First-principles data

We ran r2SCAN+rVV10 on MoO2Cl2 adsorbed on a full inhibitor layer of pivalic acid (bound by tBuCOOH → C5H9O* + O* + ½ H2; 2.6 per nm²), less one molecule per cell, on bare Mo(110) (1.54 nm² cell) and found that its shortest distance from the molecule's Mo to the surface's Mo is 2.69 Å, its shortest distance from the molecule's O to the surface's Mo is 2.02 Å, its height of the precursor's Mo above the undisturbed layer's top heavy atom is -1.7 Å and its net Bader charge of the adsorbed molecule is -1.66 e.